Calculated properties

| Formula | Symmetry | Case | Functional | Remark | Result |
|---|---|---|---|---|---|
| trigonal MnO₆PbTe | P312 | (11-20)-oriented surface, 7.7 Å thin film | DFT (PBEsol) | not the ground state | electron affinity (EA) 5.60 eV |
| SiTe | C2 | sheet, 3 layers | HSEsol | doubtful: this k-mesh is coarse for a metal | ionization potential (IP) 4.48 eV |
| CrP2 | - | (100) film, about 7 Å thick | DFT (LDA) | - | work function 4.88 eV |
| triclinic Ge₅Si₆Sn | P1 | - | DFT (LDA) | doubtful: the gap is so narrow that the bands may be inverted | CBM effective mass 0.10 mₑ |